Calculated properties

formula & system & theory & remark & result \\
\hline
hydroxylated monoclinic HfO$_2$($\bar{1}$11) surface (2.3 terminal OH/nm², 2.3 bridging OH/nm²) & I atom (in HfI3; bonded to Hf, and to Hf of the surface; accepting 2 H bonds from O; one of 2 alike) of the adsorbed product of the step O-H* + HfI4 → O-HfI3* + HI, areal coverage of 0.76 per square nanometer & PBEsol ΔSCF on r2SCAN+rVV10 geometries & its lab check passed, but had no case like this; the product may have lower forms & I 3d5/2 core-electron binding energy (CEBE) from the adsorbate-free substrate's vacuum level on a scale anchored to one measured line 624.14 eV \\
(2×2)-O/Ru(0001) (0.25 ML, hcp hollow) & I atom (in HISi; bonded to Si, and to Ru of the surface) of reacted SiH2I2 (split into HISi (on O and Ru), H (on Ru) and I (on Ru)), areal coverage of 0.99 per square nanometer & RPBE ΔSCF on r2SCAN+rVV10 geometries & its lab check passed, but had no case like this; other products may be lower & I 3d5/2 binding energy (referenced to the Fermi level, calibrated to one measured line) 619.46 eV \\
bare, unpassivated (0001) surface of the α polymorph of Al$_2$O$_3$ & I atom (bonded to Hf) of intact adsorbed HfI4, areal coverage of 0.73 per square nanometer & HSE06 ΔSCF on r2SCAN+rVV10 geometries & its lab check passed, but had no case like this; at best metastable, as a reacted form is lower & I 3d5/2 core-electron binding energy (CEBE) from the adsorbate-free substrate's vacuum level on a scale anchored to one measured line 623.87 eV \\
bare Si(100) in the p(2×2) buckled-dimer reconstruction & I atom (in I2Si; bonded to Si, and to Si of the surface; one of 2 alike) of reacted SiI4 (split into I2Si (on Si) and 2 × I (on Si)), areal coverage of 0.85 per square nanometer & HSE06 ΔSCF on r2SCAN+rVV10 geometries & its lab check passed, but had no case like this; other products may be lower & I 3d5/2 core-electron binding energy (CEBE) from the adsorbate-free substrate's vacuum level on a scale anchored to one measured line 625.09 eV \\